Within r²SCAN on HSE06 geometries, As_{N}-F_{N} in gallium nitride (charge +1, spin 1/2, about C1 symmetry, nucleus: Ga with 2 N at 1.92 Å and 1 As at 2.28 Å, with the most spin) (remark: this charge is never the stable one; the isotropic part lacks core polarization; in a test radical the isotropic part was over 25% off the all-electron value) is found to have an isotropic ⁶⁹Ga hyperfine coupling a of 1321 MHz and an axial ⁶⁹Ga hyperfine coupling b (A∥ = a + 2b) of 84.9 MHz.